With DFT (r2SCAN), we obtain for the 193Ir Mössbauer spectrum of LaIrF6 in P-31c an Ir isomer shift relative to Ir metal of -3.16 mm/s. Calculations on AgHg2BS4 in Pmn21, no. 31 with hybrid DFT (HSE06) yield a computed band gap Eg of 1.6 eV. Calculations on NbFe2Pd9 in P4/mmm, no. 123 with DFT (r2SCAN) yield an elastic modulus c11 of 264 GPa, an elastic modulus c12 of 156 GPa, an elastic modulus c13 of 158 GPa, an elastic modulus c33 of 255 GPa, an elastic modulus c44 of 108 GPa and an elastic modulus c66 of 110 GPa. Calculations on Fr2WF7 in C2/c, no. 15 with r2SCAN+U shifted to the HSE06 gap yield a refractive index at 589 nm in a direction 17° from the a axis of 1.62, a refractive index at 589 nm for light polarized along b of 1.64 and a principal index of refraction at λ = 589 nm with vibration direction 30° from c of 1.65. With r2SCAN+rVV10, we obtain for K2Pm2ZrS6 in C2/m, no. 12 an E_f of -2.1 eV/atom. Calculations on NiPd3 in P63/mmc, no. 194 with DFT (r2SCAN) yield a volume of 14 Å³ per atom. Calculations on Zr2WIn in P4/mmm, no. 123 with DFT (r2SCAN) yield a DOS(EF) (with SOC) of 0.55 per eV per atom. Calculations on Sc2Ti3Ga4 in P21/c, no. 14 with DFT (r2SCAN) yield a Bader volume averaged over Sc sites of 12.3 Å³, a Bader volume averaged over Ti sites of 12.5 Å³ and a Bader volume averaged over Ga sites of 24.8 Å³. Calculations on ZrTaN3 in Pnma, no. 62 with DFT (r2SCAN) yield a bulk modulus of elasticity of 260 GPa. With DFT (r2SCAN), we obtain for Sc3Ni4B4C3 in I4/mmm, no. 139 (remark: metallic, and in good metals electrons carry most of the heat) a B/G ratio of 1.94, a longitudinal elastic wave velocity (vl) of 8.02 km s⁻¹, a transverse speed of sound of 4.43 km s⁻¹, an average acoustic velocity of 4.94 km s⁻¹, a Debye temperature θD of 675 K and a minimum lattice thermal conductivity κ_min of 2.0 W/m-K. Calculations on CaIn2Ga2 in I4/mmm, no. 139 with DFT (r2SCAN) yield a reflectance at a wavelength of 450 nm of 63 %, a reflectance at a wavelength of 550 nm of 66 %, a reflectance at a wavelength of 633 nm of 63 % and a reflectance at a wavelength of 650 nm of 63 %. With DFT (r2SCAN), we obtain for ScMgRh4 in F-43m, no. 216 an elastic shear modulus of 78.2 GPa, a Young modulus of 205 GPa, a negative ratio of transverse to axial strain of 0.31, a mass per unit volume of 8.33 g cm⁻³, a bulk modulus of elasticity of 179 GPa and a universal elastic anisotropy index of 0.38.